TiNb11 in Cmmm, orthorhombic, -3% uniaxial strain along [100], other dimensions held by r2SCAN => theoretical band gap 0.00 eV
In4NAs3 in Pmm2, orthorhombic, +1.5% biaxial strain in the (001) plane by r2SCAN => longest distance from In to its first shell of neighbours 2.615 Å, strain normal to the (001) plane -1.838 %
Mg2Ge3ZnS6 in P2/m by r2SCAN+D3(BJ) => density of states within about 0.4 eV of the Fermi level 0.038 states/eV per atom
Sn2InTe4 in P2/m, monoclinic by PBEsol (remark: without LO-TO splitting) => highest zone-center phonon 162 cm⁻¹
PdSn6 in P4/mmm by r2SCAN => volume 25.4 Å³ per atom
Pt4AuNi5 in P4/mmm, tetragonal by HSEsol => density of states within about 0.2 eV of the Fermi level 0.336 states/eV per atom, spin polarisation near the Fermi level -39.33 %, largest spin moment on one atom 1.228 μB
SrYMg4Pd2 in Amm2 by r2SCAN => density 4.322 g/cm³, mean distance to the nearest neighbour 2.834 Å, lattice constant a 8.368 Å, lattice constant b 4.221 Å, lattice constant c 10.59 Å, mean distance from the Pd site to its 9 nearest neighbours 2.888 Å
Sc9Al3N2 in P-3m1, trigonal, at 12 GPa by HSE06 (remark: doubtful: the average over energy may be far from the value at the Fermi level itself, and can even change the other way) => density of states within about 0.4 eV of the Fermi level 0.583 states/eV per atom
SrNi2In2 in C2/m by PBEsol => density of states within about 0.2 eV of the Fermi level 0.653 states/eV per atom, shear modulus (Hill average) 28.93 GPa, Young's modulus (Hill average) 75.47 GPa, Poisson's ratio (Hill average) 0.304, longitudinal speed of sound in a polycrystal 3.844 km/s, transverse speed of sound in a polycrystal 2.039 km/s
AgCuCdSiSe4 in I-4 by WC => volume 23.5 Å³ per atom
CuTlS2 in P-4m2, tetragonal by PBEsol => elastic constant C44 30.28 GPa, Poisson's ratio (Hill average) 0.352, longitudinal speed of sound in a polycrystal 3.905 km/s, transverse speed of sound in a polycrystal 1.868 km/s, elastic Debye temperature 223.9 K
Ni6Pd2Sn3Sb in Pmm2, orthorhombic by PBEsol => density of states within about 0.4 eV of the Fermi level 0.650 states/eV per atom
α-BaZrP2O8 by r2SCAN => formation energy -3.14 eV per atom
SrCaOsH6 in F-43m, cubic by SCAN => electron effective mass 0.74 electron masses
YLuCl2Br4 in C2, monoclinic, +1.5% biaxial strain in the (001) plane by HSE06+D3 => lattice constant a 7.203 Å, lattice constant b 12.13 Å, lattice constant c 6.953 Å, density 3.790 g/cm³, mean distance to the nearest neighbour 2.692 Å, shortest distance from Y to its first shell of neighbours 2.649 Å
Sc2TiN3 in P-3m1, trigonal, on the lattice of Sc2HfN3 by PBEsol+DMFT => largest lasting moment of a d shell in the paramagnet 0.073 μB, largest instantaneous moment of a d shell 1.372 μB, mass enhancement of the quasiparticles 1.145
paraelectric thiourea (thiocarbamide), +2.4% uniaxial strain along [001], other dimensions held by HSE06+D3 (remark: doubtful: the cell may not be fully relaxed) => energy relative to the unstrained cell -0.225 meV/atom, uniaxial stress, positive in tension 0.244 GPa
Ge8S5SeTe2 in P2/m, monoclinic by r2SCAN => density 5.076 g/cm³, mean distance to the nearest neighbour 2.640 Å, lattice constant a 6.915 Å, lattice constant b 3.949 Å, lattice constant c 13.07 Å, β of the conventional cell 99.56 °
Cs2SiH6 in Fm-3m by PET-MAD-S 1.6 (machine-learned potential) => formation energy -0.25 eV per atom
SnZrSe2Te2 in Cm, -2.4% biaxial strain in the (100) plane by r2SCAN+D3(BJ) => density of states within about 0.2 eV of the Fermi level 0.235 states/eV per atom, energy relative to the unstrained cell 11.24 meV/atom, mean in-plane stress, positive in tension -2.614 GPa
indium monobismuthide in P4/nmm, tetragonal, +2% uniaxial strain along [110], other dimensions held by PBEsol (remark: doubtful: it relaxed to a cell whose proportions differ from the given one's by over 8%) => density of states within about 0.2 eV of the Fermi level 0.289 states/eV per atom, mean Fermi velocity 6.464 10⁵ m/s, energy relative to the unstrained cell 2.269 meV/atom, uniaxial stress, positive in tension 1.407 GPa
Zr2S in P6_3/mmc, hexagonal, at 5 GPa by OFR2 => density of states within about 0.2 eV of the Fermi level 0.415 states/eV per atom
Au2GaAsSe4 in I-4, tetragonal by PBEsol (remark: doubtful: the gap is so narrow that the bands may be inverted) => hole mass (harmonic mean over directions) 1.005 m_e
Hf2TiGe in Cmcm, orthorhombic by WC => theoretical band gap 0.00 eV
RuAg in Pm-3m, cubic by r2SCAN (remark: doubtful: the cell is unstable against strain in DFT) => elastic constant C11 172.9 GPa, elastic constant C12 203.1 GPa, elastic constant C44 147.8 GPa
MoOs3 in Pmmn, orthorhombic, -0.75% biaxial strain in the (100) plane by PET-OMAD-S (machine-learned potential) => energy relative to the unstrained cell 4.066 meV/atom, mean in-plane stress, positive in tension -6.134 GPa
BaGaCuS3 in Cmcm, orthorhombic, on the lattice of BaScCuS3 by r2SCAN => mean distance to the nearest neighbour 2.489 Å, mean distance from the Ga site to its 6 nearest neighbours 2.574 Å
Sn5Ge3O8 in P4mm, tetragonal, P4mm order with 17% unlike pairs by r2SCAN+rVV10 => density 6.146 g/cm³, mean distance to the nearest neighbour 2.155 Å, lattice constant a 3.713 Å, lattice constant c 18.41 Å
Cr3Fe in Cmcm, orthorhombic, -2.4% biaxial strain in the (001) plane by MEAM (force field) => energy relative to the unstrained cell 17.37 meV/atom, mean in-plane stress, positive in tension -10.37 GPa
Mg4RuCu3 in P4/mmm by r2SCAN => density 5.345 g/cm³, mean distance to the nearest neighbour 2.689 Å, lattice constant a 3.135 Å, lattice constant c 12.29 Å, mean distance from the Cu site to its first shell of neighbours 2.842 Å
cadmium(II) selenide in P6_3/mmc, hexagonal, started as NiAs type by PBEsol => density of states within about 0.2 eV of the Fermi level 0.058 states/eV per atom
Hf4CdC2As in P-6m2, hexagonal by MACE-MPA-0 (machine-learned potential) => elastic constant C44 69.07 GPa, Poisson's ratio (Hill average) 0.271, longitudinal speed of sound in a polycrystal 4.389 km/s, transverse speed of sound in a polycrystal 2.459 km/s, elastic Debye temperature 318.1 K